DFT results

compound, space group, system, theory, remark, result
gas-phase reaction Al(CH3CH(CH2)CH3)2Br → Al(CH3CH(CH2)CH3)2 + Br, -, -, r2SCAN-D4//PBE0-D3(BJ), not checked against measurements, reaction enthalpy at 298 K 439.7 kJ/mol
fluorinated α-Al2O3 (0001) surface with an F coverage of 10.2 nm⁻², -, "reaction Al(PMe3)* + PMe3(g) → Al(PMe3)2* at a top Al atom (originally bonded to 3 F and 3 O), in a rebuilt form of the surface, 1.37 nm² cell", HSE06-D3(BJ)//r2SCAN+rVV10, "not checked against measurements; a state may be metastable; the starting site has a lower form; the surface has many rebuilt forms, and lower ones may exist", reaction energy of the ligand's uptake -0.27 eV
one Al atom filling a single W vacancy 1.2 Å beneath the Si-terminated (112) facet of tetragonal-phase WSi2, -, -, rev-vdW-DF2, -, height of Al above the clean surface's top atoms -1.12 Å; displacement of Al from the lattice site 0.09 Å; distance from Al to the nearest Si 2.62 Å; Bader charge of Al 1.69 e; largest displacement of a host atom 0.35 Å
"methylated amorphous SiO2 (a model of SiOCH), with 2.8 Si-CH3 and 1.4 OH per nm²", -, "reaction [C2H3O2]* + Ru(dmpd)2 → dmpd* + [C2H3O2]Ru(dmpd) (Ru(dmpd)2 = bis(2,4-dimethylpentadienyl)ruthenium) at a full inhibitor layer of acetic acid (bound by AcOH + OH* → C2H3O2* + H2O; 0.7 per nm²), 1.45 nm² cell", optB88-vdW//r2SCAN+rVV10, not checked against measurements; one patch of a glass that a learned potential made; the by-product is still bonded; the slab may have a lower form, reaction energy (from the separated reactants to an intermediate that still holds the by-product) 0.78 eV
W at the Σ5 (210)[001] symmetric tilt grain boundary in fcc Rh, -, one solute atom per 0.81 nm², GGA-PBEsol, only its sign in r2SCAN was checked against measurements, Rice-Wang change in the work of separation per solute atom (negative if embrittling) (solute at its most stable site on either fracture surface) -0.19 eV
amorphous InGaZnO4 (cooled at 270 K/ps), -, "In atom (with a share of the trapped electrons; neighbours O at 2.11, 2.19, 2.23 and 2.33 Å; nearest metal Ga at 2.85 Å; 2.25 Å from the defect) at an O vacancy (charge 0; the missing O was bonded to 2 In, 1 Ga and 1 Zn; nearest metals Ga at 1.5 Å, Zn at 2.2 Å, In at 2.3 Å, In at 2.8 Å and Ga at 3.3 Å)", LAK on r2SCAN geometries, "such values missed their lab check, which had only other elements; a learned potential made the glass", quadrupole coupling C_Q of ¹¹⁵In -176 MHz; field-gradient asymmetry η 0.48
monoclinic (P21/c) Hf0.5Zr0.5O2 with Lu on 12.5% of the cation sites and Ta on 12.5% of the cation sites, -, "stress-free, one quasi-random Hf12Zr12Lu4Ta4O64 cell", r2SCAN+rVV10, not checked against measurements, Hill bulk modulus 169 GPa; Hill shear modulus 96 GPa
gaseous MnMe(CO)2, -, name: dicarbonyl(methyl)manganese, binary-encounter-Bethe (BEB) theory on Hartree-Fock orbitals with an ωB97M-V threshold, not checked against measurements; Hartree-Fock's electronic state may differ from DFT's, total electron-impact ionization cross section at 50 eV 10.3 Å²; total electron-impact ionization cross section at 70 eV 11.2 Å²; total electron-impact ionization cross section at 100 eV 11.3 Å²; total electron-impact ionization cross section at 200 eV 9.61 Å²; total electron-impact ionization cross section at 500 eV 6.01 Å²; total electron-impact ionization cross section at 1000 eV 3.76 Å²
Al7BN8, Cm, "Ti dopant on an Al site, an ordered alloy, on the 4b site with 4 N neighbours at a mean 1.90 Å", HSE, this method missed its lab check on levels, zero phonon line (hole capture at charge 0) 3.12 eV; relaxation energy (hole capture at charge 0) 0.83 eV; mean phonon energy (hole capture at charge 0) 90 meV; lower bound on the Huang Rhys factor (hole capture at charge 0) 9.2; classical barrier to nonradiative capture (hole capture at charge 0) 1.58 eV; emission peak if radiative (hole capture at charge 0) 2.29 eV
the aqueous reaction H2O2 + SiH(OH)(SiH3)2 → H2O + SiH(OH)(SiH3)(OSiH3), -, "undissociated molecules at 1 mol/L in pure water, no explicit solvent", ωB97M-V/C-PCM//B3LYP-D4, checked against only a few measurements, Gibbs energy of reaction at 25 °C -529.4 kJ/mol
CHCHC* → CHC* + CH* on Si-terminated NiSi2(111), -, -, rev-vdW-DF2, not checked against measurements, reaction energy (each species adsorbed separately) 1.53 eV
HBr adsorption complex on clean Pd(111), -, "coverage 0.95 per nm², reacted: split into Br (on Pd) and H (on Pd), 1 Br-H bond opened", r2SCAN+rVV10, -, nonlocal dispersion term of the adsorption energy -0.28 eV